{"compound": "the gas-phase silylation Ti(N(CH3)2)3Cp + SiH4 → Ti(N(CH3)2)2(SiH3)Cp + HN(CH3)2", "method": "PBE0-D3(BJ)//ωB97X-D3(BJ)", "remark": "not checked against measurements", "molar reaction enthalpy Δ_rH at T = 298 K [kJ mol⁻¹]": 45.2}
{"compound": "the gas-phase protolysis HfCl4 + HCOOH → Hf(HCOO)Cl3 + HCl", "method": "ωB97M-V//ωB97X-D3(BJ)", "remark": "this method missed its lab check on transition metals' reaction enthalpies", "molar reaction enthalpy Δ_rH at T = 298 K [kJ mol⁻¹]": -6.9, "ΔG_r at 1 bar and 100 °C [kJ mol⁻¹]": -3.4, "ΔG_r at 1 bar and 200 °C [kJ mol⁻¹]": -2.4, "ΔG_r at 1 bar and 300 °C [kJ mol⁻¹]": -1.5, "ΔG_r at 1 bar and 400 °C [kJ mol⁻¹]": -0.7}
{"compound": "gas-phase reaction Al(CH3CH(CH2)CH3)2Br → AlBr + CH3CH(CH3)CH2CH2CH(CH3)CH3", "method": "ωB97M-V//PBE0-D3(BJ)", "remark": "not checked against measurements", "enthalpy change for the reaction at 298 K [kJ mol⁻¹]": 86.6}
{"compound": "gas-phase reaction cymene → cyclo[C(C(CH3)2)CHCHC(CH3)CHCH] + H", "system": "cymene: p-cymene", "method": "rev-vdW-DF2//PBE0-D3(BJ)", "remark": "not checked against measurements", "enthalpy change for the reaction at 298 K [kJ mol⁻¹]": 348.0}
{"compound": "gas-phase reaction Al(CH3)3 + SiF(OH)(OSiH3)2 → Al(OSiF(OSiH3)2)(CH3)2 + CH4", "system": "second reactant: a molecular model of a silanol beside a fluoride; surface modeled: silica", "method": "PW6B95-D3(BJ)//ωB97X-D3(BJ)", "remark": "not checked against measurements; the new group bends back onto the metal, which a surface may not allow", "molar reaction enthalpy Δ_rH at T = 298 K [kJ mol⁻¹]": -186.3}
{"compound": "gas-phase reaction HfCpCl3 + Si(OH)(OSiH3)3 → Hf(OSi(OSiH3)3)Cl3 + CpH", "system": "second reactant: a molecular model of a lone silanol; surface modeled: silica", "method": "PBE0-D3(BJ)//ωB97X-D3(BJ)", "remark": "not checked against measurements", "molar reaction enthalpy Δ_rH at T = 298 K [kJ mol⁻¹]": 9.0}
{"compound": "gas-phase reaction Ni(EtCp)2 → Ni(cyclo[C(CH2)CHCHCHCH])(EtCp) + CH3", "method": "r2SCAN-D4//PBE0-D3(BJ)", "remark": "not checked against measurements", "enthalpy change for the reaction at 298 K [kJ mol⁻¹]": 248.4}
{"compound": "gas-phase reaction Ni(dmap)2 → Ni(CH3NCH2CH(CH3)O)(dmap) + CH3", "system": "dmap: 1-dimethylamino-2-propoxide", "method": "r2SCAN-D4//PBE0-D3(BJ)", "remark": "not checked against measurements; a ground state's spin is unsure", "enthalpy change for the reaction at 298 K [kJ mol⁻¹]": 228.2}
{"compound": "gas-phase reaction SiF3(NiPr2) → SiF3(NHiPr) + propene", "method": "r2SCAN-D4//PBE0-D3(BJ)", "remark": "not checked against measurements", "ΔH(298 K) of reaction [kJ mol⁻¹]": 64.7}
{"compound": "gas-phase reaction Zn(NEtMe)2 + NH3 → Zn(NH2)(NEtMe) + HNEtMe", "method": "PBE0-D3(BJ)", "remark": "not checked against measurements", "ΔH(298 K) of reaction [kJ mol⁻¹]": -2.1, "entropy of reaction at 298 K and 1 bar [J/(mol K)]": 32}
{"compound": "bimolecular gas-phase abstraction step H + WOF4 → WOF3 + HF", "method": "PBE0-D3(BJ)//ωB97X-D3(BJ)", "remark": "the same calculation in ωB97M-V missed its lab check on transition metals' reaction enthalpies; strong spin-orbit coupling is left out", "molar reaction enthalpy Δ_rH at T = 298 K [kJ mol⁻¹]": -23.4}
{"compound": "gas-phase reaction Hf(MeCp)(NMe2)3 → Hf(MeCp)H(NMe2)2 + MeN=CH2", "method": "CCSD(T)//PBE0-D3(BJ)", "remark": "not checked against measurements", "ΔH(298 K) of reaction [kJ mol⁻¹]": 181.0}